Simulation summary

MoReS₃Se (space group P3m1, trigonal) by PBE+D3(BJ) => average volume per atom 17 Å^3/atom
WCS (space group C2/m, monoclinic) by optB88-vdW => calculated band-gap energy 0.0 eV
Cu (space group Fm-3m) by PBE => mean nearest-neighbour (NN) spacing 2.571 Å, cell parameter a 3.636 Å, ⟨dNN⟩ (Cu site, 12-fold coordination) 2.571 Å; vs measured: a = 3.61 Å (fcc, 298 K)
ordered Ba₀.₅Sr₀.₅ZrO₃ (space group P4/mmm, tetragonal), strained +6.75% in shear between [100] and [001] by LDA => calculated minimum direct band gap 3.043 eV